Computed values

We ran DFT (r2SCAN) on hexagonal Ag1 Ba1 Mg1 in P-6m2, no. 187 and found that its formation energy per atom is -0.15 eV per atom. When rhombohedral Sn1 Sr4 Te5 in R-3m, no. 166 is calculated with hybrid DFT (HSE06), the formation energy per atom is -1.60 eV per atom. We ran DFT (r2SCAN) on Al3B2As5 in I-4m2 and found that its formation energy per atom is -0.24 eV per atom. We ran hybrid DFT (HSE06) on trigonal Cd3 Mg1 S4 in P3m1, no. 156 and found that its formation energy per atom is -0.98 eV per atom.